DFT results

HfZr3C4 (space group Cmmm) by DFT (PBEsol) => energy of formation -0.95 eV per atom
ordered Sn$_{0.75}$Ge$_{0.25}$S$_2$ (space group #1) by DFT (r2SCAN) => energy of formation -0.42 eV per atom
NaAlI$_4$ (space group #82) by DFT (PBEsol) => energy of formation -1.06 eV per atom
Mg$_2$CuSn (space group #123) by DFT (r2SCAN) => energy of formation -0.05 eV per atom
LiMgLaPd2 (space group I-4m2) by PET-OMAD-S (machine-learned potential) => energy of formation -0.59 eV per atom
Ba$_3$Cr$_2$S$_6$ (space group #139) by optPBE-vdW => energy of formation -1.62 eV per atom
MnCo$_2$In (space group #225) by PET-OMat-S (machine-learned potential) => energy of formation 0.04 eV per atom
BaCaCdSe$_3$ (space group #63) by r2SCAN+D3(BJ) (remark: doubtful: it includes the strain energy of another functional's geometry) => energy of formation -1.81 eV per atom
TiAgCu (space group #107) by DFT (r2SCAN) => energy of formation 0.01 eV per atom
Mg$_4$LaZn (space group #123) by WC => energy of formation -0.04 eV per atom
NiNbAl$_2$ (space group #123) by OFR2 => energy of formation -0.43 eV per atom
Sr$_2$Sc$_2$O$_2$S$_3$ (space group #12) by DFT (r2SCAN) => energy of formation -2.81 eV per atom